Computed values

r²SCAN run on BaRh2P2 (space group I4/mmm) finished: plasma energy in r2SCAN = 4.26 eV, resistivity at 300 K of a square wire 8 nm wide in r2SCAN = 42.6 μΩ cm, phonon-limited resistivity at 77 K by Ziman's formula in r2SCAN = 5.35 μΩ cm, rise of the phonon-limited resistivity with temperature at 300 K in r2SCAN = 0.37 % per K, Drude lifetime of the electrons at 300 K in r2SCAN = 7.4 fs, ratio of the highest to the lowest resistivity by direction in r2SCAN = 1.5
r²SCAN run on baddeleyite-type NbON (space group P2_1/c) finished: change of the mean refractive index with pressure = 0.65 10⁻³ per GPa, largest stress-optic coefficient = 11.72 per TPa, largest acousto-optic figure of merit for longitudinal sound = 4.97 10⁻¹⁵ s³/kg, largest Brillouin figure n⁷p²/ρv = 925 10⁻⁹ m² s/kg
r²SCAN run on CsCu4P2 (space group Cmmm) finished: volume = 19 Å³ per atom
r2SCAN+rVV10 run on Li2CdSiO4 (space group I-4) finished: formation energy = -2.4 eV per atom
r²SCAN run on HfTi2Ru3 (space group P4/mmm) finished: phonon-limited resistivity at 300 K = 6 μΩ cm
r2SCAN+rVV10 run on PrPdBi (space group F-43m) finished: volume = 26 Å³ per atom
HSE run on Au2S (space group Pn-3m) finished: calculated least direct gap = 2.89 eV
r2SCAN+rVV10 run on BaAuInBi (space group Cmcm) finished: magnetic moment = 0.0 μB per atom